[r2SCAN+rVV10] Al2Hf5N3 (No. 166), (01-15) surface: surface energy σ = 2.09 J/m2
[r2SCAN] CaZrPd2 (Fm-3m), (110) surface: surface energy σ = 0.90 J/m2
[r2SCAN] rocksaline MgMoN2, (0001) surface (remark: may be polar): surface energy σ = 3.79 J/m2
[r2SCAN+rVV10] GaSn2Bi (R3m), (11-20) surface: surface energy σ = 0.67 J/m2
[PBEsol] BiCaRh (No. 62), (1 0 0) surface: surface energy σ = 0.84 J/m2
[r2SCAN] BaAuSn3 (I4mm), (110) surface: surface energy σ = 0.57 J/m2
[r2SCAN] CaPdAs (Pnma), (201) surface (remark: perhaps lowered by a distortion): surface energy σ = 0.83 J/m2
[r2SCAN] BaLi2S4Sn (No. 121), (0 0 1) surface: surface energy σ = 0.51 J/m2
[r2SCAN+rVV10] La3Ga4Ge4 (P2/m), (103) surface: surface energy σ = 1.10 J/m2
[r2SCAN] Ca2MgCu2 (C2/c), (31-1) surface: surface energy σ = 0.80 J/m2
[PBEsol] Al3C8V12 (No. 193), (0001) surface: surface energy σ = 2.53 J/m2
[r2SCAN+rVV10] Cu3HgTe2 (No. 12), (0 0 1) surface: surface energy σ = 0.23 J/m2
[r2SCAN] Dy5Zn3 (I4/mcm), (100) surface: surface energy σ = 1.19 J/m2
[r2SCAN+rVV10] Cs3HTe2 (No. 14), (0 1 1) surface: surface energy σ = 0.22 J/m2
[r2SCAN+rVV10] BaLi2Mg2Si2 (No. 166), (10-11) surface: surface energy σ = 0.70 J/m2
[r2SCAN] Ge3Pt9Tb2 (No. 15), (3 1 -1) surface: surface energy σ = 1.49 J/m2
[r2SCAN] quadruple perovskite Cu3Fe4O12Sr (No. 204), (1 0 0) surface: surface energy σ = 1.21 J/m2
[r2SCAN] hcp Zn (No. 194), (0001) surface: surface energy σ = 0.39 J/m2; vs measured: surface energy = 0.575 J/m² (hcp, single crystal, (0001) face, cleavage)
[r2SCAN] Pt5Rh7 (No. 12), (4 0 -1) surface: surface energy σ = 2.02 J/m2
[r2SCAN] HfSbTi (No. 139), (1 1 0) surface: surface energy σ = 1.44 J/m2
[r2SCAN] Zr2Ni3 (Cmcm), (110) surface, no spin: surface energy σ = 1.75 J/m2
[r2SCAN] GdIrMg2 (No. 63), (1 3 0) surface: surface energy σ = 1.01 J/m2
[PBEsol] GeHfV (No. 129), (1 1 0) surface: surface energy σ = 2.40 J/m2
[r2SCAN] Ru2SiW (No. 139), (1 0 0) surface (remark: perhaps lowered by a distortion): surface energy σ = 1.52 J/m2